Compound, Symmetry, Functional, Result
SrMgAg2In2, P-3m1, SG4, mean atomic volume 24 Å^3/atom
Rb2SiH6, Fm-3m, DFT-r2SCAN, electron band mass 0.45 m0